(1 0 0)-oriented SrO2 surface (Cmcm, #63), 5.2 Å film by DFT-HSE06 => computed energy gap 3.9 eV
La2PoH4 (R-3m, #166), neutral H vacancy (V(H)) (6-fold site), 49-atom cell, from the pure elements by N12 (remark: doubtful: it includes the strain energy of another functional's geometry) => formation energy E_f 0.8 eV
In2Zn3Ge3N8 (Pm, #6), neutral N vacancy (V(N)) (site 2 of 8), 32-atom cell, from the pure elements by DFT-PBEsol => formation energy E_f 2.7 eV
CuP2O4H4 (P21/c), Si substituting for P, 25% Si by SCAN0 (remark: doubtful) => computed maximum bandgap in the neighbourhood of the Fermi energy 3.205 eV
(1 0 0)-oriented InNa4Br5 surface (I4/m, #87), 14.4 Å film by DFT-PBEsol => surface energy γ 0.2 J/m^2
ZrTi2TaGe2 (P4mm) by optB88-vdW => density of states N(E) averaged over approximately EF ± 0.4 eV 0.721 states/eV per atom
CuNi4Co (P4/mmm, #123) by DFT-PBEsol (remark: without LO-TO splitting) => ω_max(Γ) 297 cm-1
AgCu2I4 (I-4), neutral Ag vacancy, 35-atom cell by DFT-r2SCAN => mean radial shift ⟨Δr⟩ of the defect's first neighbours (negative if inward) -0.179 Å, maximum host-atom displacement 0.200 Å